Calculated properties

Formula & Space group & System & Functional & Remark & Specific surface energy [J m-2] \\
\hline
IrV$_3$Zr$_2$(10$\bar{1}$0) slab & P6$_3$/mmc, #194 & 13.3 Å thick film & hybrid DFT (HSE06) & doubtful: it includes the strain energy of another functional's geometry & 2.49 \\